Simulation summary

At the DFT-LDA level, InPt6Ge (I-42m, tetragonal) (remark: doubtful: it includes the strain energy of another functional's geometry) shows a ΔH_f of -0.34 eV/atom.

At the GGA-PBEsol level, Ga4PAs3 (P-4m2, tetragonal) shows a ΔH_f of -0.33 eV/atom.

According to WC, KLaSTe (R3m) has a ΔH_f of -1.74 eV/atom.

At the MACE-MPA-0+D3(BJ) (machine-learned potential) level, Cd2SrRb2O4 (C2/m, monoclinic) shows a ΔH_f of -1.65 eV/atom.

According to r²SCAN+D3(BJ), V8SeS3 (I4mm, tetragonal) has a D_calc of 5.637 g/cc, an average nearest-neighbor distance of 2.415 Å, a lattice parameter a of 4.352 Å, a c-axis lattice parameter of 18.13 Å, an average distance from S to its 5 nearest neighbors of 2.384 Å and an average distance from Se to its 5 nearest neighbors of 2.525 Å.

At the HSE level, Fe6TlGe (P4/mmm) shows a mean density of states in a window of roughly ±0.2 eV centred on E_F of 0.400 states/eV per atom, a DOS spin polarization near E_F of -39.44 % and a maximum spin magnetic moment on a single atom of 3.190 μB.

According to r²SCAN, Zr2ScMgN (P4/mmm, tetragonal) (at the lattice parameters of MgScTi2N) has a ρ_0λ along c of 12.10 10⁻¹⁶ Ω m².

According to optPBE-vdW, PtK2As2 (Cmcm, orthorhombic) has a ΔH_f of -0.53 eV/atom.